At the vdW-DF level, an atomically thin sheet of PbSi3C3Sn (remark: doubtful) shows a density of electronic states g(E) within roughly 0.4 eV on either side of the Fermi level of 0.205 states/eV per atom.

According to rev-vdW-DF2, AgPt3Au2 [No. 5] has a density of electronic states g(E) within roughly 0.2 eV on either side of the Fermi level of 0.739 states/eV per atom.

According to PBE, a neutral Cu interstitial in β-Ge3N4 [P63/m] (28-atom cell, N-rich) has a formation enthalpy of 3.1 eV.

At the PBEsol level, CdYO2Br [No. 11] shows a ρ_calc of 4.988 g/cm³, a mean NN distance of 2.286 angstrom, a unit-cell parameter a of 6.392 angstrom, a b-axis lattice constant of 4.129 angstrom, a c lattice constant of 7.902 angstrom and a lattice angle β of the conventional cell of 90.75 degrees.

At the PBE level, a neutral zirconium monovacancy (VZr) in ordered Hf0.6Zr0.4N [No. 166] (30-atom simulation cell, with respect to the elemental phases) shows a formation enthalpy of 2.3 eV.

At the Stillinger-Weber (force field) level, Hg4Te3Se [P-43m] shows an average volume per atom of 32 Å³ per atom.

At the LDA level, MoW2O9 [No. 65] (remark: doubtful: the gap is so narrow that the bands may be inverted) shows an average electron effective mass of 0.22 m0.

At the MACE-MPA-0 (machine-learned potential) level, Sc2O3 [No. 60] shows a formation energy of -3.6 eV per atom. In experiments on Sc2O3 (cubic, Ia-3), the formation enthalpy is -1908.3 kJ/mol (298 K).

At the LDA level, an atomically thin sheet of ordered Sn0.5Ge0.5S2 [No. 10] (2-layer) shows a conduction band minimum below the vacuum level of 5.9 eV.

At the PBEsol level, an atomically thin sheet of SrPSe3 shows a mean NN distance of 2.386 angstrom, a z_max − z_min of the atomic positions of 3.431 angstrom, a unit-cell parameter a of 6.860 angstrom and a mean P–neighbor distance (4 nearest neighbors) of 2.214 angstrom.

At the PBEsol level, a neutral silver antisite on the tin site (AgSn) in AgLi5AlSn [No. 160] (32-atom simulation cell, with respect to the elemental phases) (remark: doubtful) shows a formation enthalpy of 0.9 eV.

According to PBE, the (11-20) surface of hexagonal Li3P [P63/mmc] (4.2 Å film) has an ionisation energy of 3.1 eV.

According to r²SCAN, a neutral Hf-on-Ti antisite in Hf2TiCN2 [Imm2] (30-atom cell) has a density of electronic states g(E) within roughly 0.4 eV on either side of the Fermi level of 0.279 states/eV per atom.

At the PBE+D4 level, the (101) surface of Bi2O2Te [I4/mmm] (11.4 Å film) shows an ionisation energy of 3.9 eV.

According to PBE+D3(BJ), Ti4N4Cl3Br [No. 42] (remark: doubtful) has a mh* (harmonic average over directions) of 0.297 m0.

According to HSE06@PBE, an atomically thin sheet of WSeTe [No. 164] (1-layer) (remark: doubtful) has an ionisation energy of 4.8 eV.